| Compound | Space group | Case | Theory | Remark | Result |
|---|---|---|---|---|---|
| (11-20) ordered Mg0.25Zn0.75S0.75Se0.25 surface | R3m | 3.9-Å-thick slab | LDA | - | theoretical smallest direct gap 2.919 eV |
| (1 0 1) ordered Na2S0.5Se0.5 surface | P4/mmm | 7.7-Å-thick slab | r²SCAN | - | electron affinity 1.36 eV |
| Ge3O9Sb2 | P63/m | nanosheet, layer number N = 1 | rev-vdW-DF2 | - | electron affinity 2.54 eV |
| CsBaI3 | Pnma | (010) surface, 10.5 Å film | PBEsol | - | theoretical band gap 3.63 eV |
| FeB-type HfSi | Pnma | - | LDA | - | density of states within about 0.2 eV of the Fermi level 0.225 states/eV per atom |
| (11-20) CuPt-ordered Al0.5Ga0.5As surface | R3m | 6.0-Å-thick slab | RPBE+D3 | doubtful: it includes the strain energy of another functional's geometry | surface energy 0.89 J/m2 |
| ordered Sn0.3Ge0.3Si0.4 | Cm | neutral Sn vacancy (next to 3 Ge and 1 Si), supercell size: 30 atoms | HSE06 | doubtful: the moment doesn't fit the electron count, so bands are partly filled on this k-mesh | theoretical gap between filled and empty levels 0.000 eV; net spin moment of the cell 0.999 μB; largest spin moment on one atom 0.067 μB |
| C11b niobium disilicide | - | - | r²SCAN | - | density of states within about 0.2 eV of the Fermi level 0.288 states/eV per atom; mean Fermi velocity 7.233 10⁵ m/s |
| (1 1 0) Pb3SSeTe surface | I4mm | 9.3-Å-thick slab | r²SCAN | - | theoretical band gap 0.91 eV |
| Al2CdO3S | R-3m | In dopant on a Cd site, substitution level 1/4 | r²SCAN | - | substitution energy 0.40 eV |
| IGZO | R3m | neutral O vacancy (next to 1 Ga and 3 In), 28-atom cell, chemical potentials of the pure elements | LDA | - | formation energy 4.93 eV |
| C54 titanium disilicide | - | with +1% equibiaxial strain applied parallel to (001) | PBE | - | density of states within about 0.4 eV of the Fermi level 0.371 states/eV per atom |
| (11-20) AlBN2 surface | R3m | 8.6-Å-thick slab | LDA | - | theoretical band gap 2.32 eV |
| ZrTi2N3 | P-3m1 | Mo substituting for Ti, 1 in 8 | vdW-DF-cx | doubtful: it includes the strain energy of another functional's geometry | substitution energy 3.03 eV |
| (0 1 0) N2OTi2 surface | Cmc21 | 12.0-Å-thick slab | PBEsol | - | electron affinity 2.64 eV |
| ordered Ta0.5Nb0.5N | P-6m2 | - | LDA | - | density of states within about 0.2 eV of the Fermi level 0.087 states/eV per atom |